Calculated properties

* In3Sr in P63/mmc: DFT (PBEsol) (remark: doubtful) electronic DOS in a window of about ±0.2 eV centered on the Fermi energy 0.482 states/eV per atom
* SiZr in P63/mmc: DFT (PBEsol) (remark: doubtful) electronic DOS in a window of about ±0.2 eV centered on the Fermi energy 0.377 states/eV per atom
* NbPt2 in Immm, (001) slab, 8.5-Å-thick slab: DFT (PBEsol) electronic DOS in a window of about ±0.2 eV centered on the Fermi energy 1.097 states/eV per atom
* AuMn3Pd2 in Cmmm, (010) slab, 18.1-Å-thick slab: DFT (PBEsol) electronic DOS in a window of about ±0.2 eV centered on the Fermi energy 0.674 states/eV per atom, DOS spin polarization near EF -54.45 %, largest on-site spin moment 4.115 Bohr magnetons
* AlCu in P4/mmm, (110) slab, 10.3-Å-thick slab: DFT (r2SCAN) electronic DOS in a window of about ±0.2 eV centered on the Fermi energy 0.354 states/eV per atom
* FeNi, thin (001)-oriented layer, ~9 Å thick ({10-10} of the parent hexagonal lattice): DFT (PBEsol) electronic DOS in a window of about ±0.2 eV centered on the Fermi energy 0.765 states/eV per atom, DOS spin polarization near EF -58.66 %, largest on-site spin moment 2.834 Bohr magnetons
* rutile CrO2 in P42/mnm, (100) surface, 11.1 Å film: vdW-DF-cx electronic DOS in a window of about ±0.2 eV centered on the Fermi energy 0.354 states/eV per atom, DOS spin polarization near EF 99.96 %, largest on-site spin moment 2.182 Bohr magnetons
* MgO, thin (110)-oriented layer, thickness ≈ 10 Å, Ni substituted for the outermost Mg: DFT (PBEsol) electronic DOS in a window of about ±0.2 eV centered on the Fermi energy 0.313 states/eV per atom, DOS spin polarization near EF -95.86 %, largest on-site spin moment 1.426 Bohr magnetons